Crystal; Symmetry; Case; Functional; Remark; Result
monoclinic hafnium(IV) oxide; -; Hg substitutional on Hf, net spin 1 μB at charge -3 and 0 μB at charge -4, in a metastable form at charge -4; HISS; "one charge is never the lowest (negative U); one vibration describes it poorly; such values missed their lab check"; "HR factor, q = -3, starting at the q = -4 geometry 130; ħΩ (charge -3, -3/-4 configuration coordinate) 14 meV; HR factor, q = -4, starting at the q = -3 geometry 73; ħΩ (charge -4, -3/-4 configuration coordinate) 19 meV"
bixbyite diindium trioxide; Ia-3, no. 206; complex formed by a C substitutional on O and a C substitutional on O, in its lowest form at each charge; HSE06; not checked against measurements; "trace of the relaxation volume tensor for q = +4, EF at the VBM 22.9 Å³; relaxation volume ΔV_rel of the +4 charge state, Fermi energy at the conduction band edge 46.6 Å³; lower bound over defect orientations of the formation energy change per unit tensile biaxial strain in the (001) plane, charge +4, Fermi level at VBM -262 meV/%; biaxial strain coefficient of the defect formation energy ((001) plane, tensile positive), highest value over all orientations, charge state +4, Fermi energy at the valence-band edge -237 meV/%; strain derivative of the defect formation energy for uniaxial stress along [110] (tensile strain positive), charge state +4, EF at the VBM, minimum over defect orientations -112 meV/%; maximum strain derivative of the defect formation energy over orientations, uniaxial tension along [110], charge state +4, Fermi level at the VBM -65 meV/%"
H adatom on clean amorphous InGaZnO4; -; coverage 0.86 per nm²; r2SCAN+rVV10; "a self-trapped state could be lower; the gap nearly closes, so it's sensitive to the cell and method; one small patch, and a learned potential made the glass"; shortest H_ads–O_surf bond distance 0.98 Å
CHC(O)O_ads on ruthenium (10-15); -; -; r2SCAN+rVV10//rev-vdW-DF2; the same calculation in rev-vdW-DF2 missed its lab check; formation energy relative to CH4(g), H2O(g) and H2(g) 1.82 eV
corundum (aluminum(III) oxide); -; complex formed by a C substitutional on O and a N substitutional on O, charge +3, C1 symmetry, local vibrational mode: the 2nd highest of 2, shared by the defect's C and N; PBEsol at r2SCAN's lattice; "its lab check passed, but had no case like this; may lie within the host's longitudinal optical band"; harmonic frequency ω 909 cm-1
Ni5Al3; Cmmm; 0.2 at.% excess Ni, with the a axis shorter than b; RPBE + transition-state theory with r2SCAN vibrations; "the same calculation in r2SCAN missed its lab check on diffusion in compounds; a lower path may exist"; "Arrhenius activation energy of the a-axis net-transport diffusion coefficient (not the tracer one) of Ni at 300 °C 2.29 eV; log10 D_Ni (cm²/s) at 100 °C, ∥ a, net transport, not tracer -31.9; log10 D_Ni (cm²/s) at 300 °C, ∥ a, net transport, not tracer -21.1; log10 D_Ni (cm²/s) at 400 °C, ∥ a, net transport, not tracer -18.1"
OH-terminated amorphous SiO2 (4.1 OH nm⁻²); -; "reaction O-H* + Hf(NEtMe)4 → O-Hf(NEtMe)3* + HNEtMe (Hf(NEtMe)4 = tetrakis(ethylmethylamido)hafnium) at a full inhibitor layer of acetic acid (bound by AcOH + OH* → C2H3O2* + H2O; 3.4 per nm²), less one molecule per cell,, 1.45 nm² cell, gas at 10 Pa"; transition-state theory on ωB97M-V//r2SCAN+rVV10; "not checked against measurements; from a constrained structure, not a true saddle; one patch of a glass that a learned potential made; the separated products may be too high; the slab has a lower form; with estimated vibrations"; "lg(r_net / s⁻¹) per site, competing pathways excluded, T = 150 °C 1.5; lg(r_net / s⁻¹) per site, competing pathways excluded, T = 250 °C -0.3; lg(r_net / s⁻¹) per site, competing pathways excluded, T = 350 °C -1.5"
ZrCl4 on 1 ML H-capped Si(111) (one H atop each top Si); -; coverage 0.87 per nm², intact; r2SCAN+rVV10; -; "net atoms-in-molecules (Bader) charge on the adsorbate -0.03 e; change in vacuum level on adsorption 0.31 eV"